DFT results

## ScPt2In [Fm-3m, no. 225]
WC+SOC results
electronic DOS in a window of about ±0.2 eV centered on the Fermi energy: 0.468 states/eV per atom
mean Fermi velocity ⟨v_F⟩: 6.968 10⁵ m/s

## RhTeS2 [C2/m, no. 12], +1.6% biaxial strain in the (001) plane
r2SCAN results
electronic DOS in a window of about ±0.2 eV centered on the Fermi energy: 0.309 states/eV per atom
mean Fermi velocity ⟨v_F⟩: 5.887 10⁵ m/s
ΔE vs. the undeformed cell: 5.954 meV/atom
average in-plane stress (σ_xx + σ_yy)/2 (tensile > 0): 2.709 GPa

## ZrTa2NbB4 [Pmm2, no. 25]
rMGGAC results
electronic DOS in a window of about ±0.2 eV centered on the Fermi energy: 0.219 states/eV per atom

## TiNbWAl [P4mm, no. 99], at 5 GPa
revTPSS results
electronic DOS in a window of about ±0.2 eV centered on the Fermi energy: 0.551 states/eV per atom
mean Fermi velocity ⟨v_F⟩: 2.889 10⁵ m/s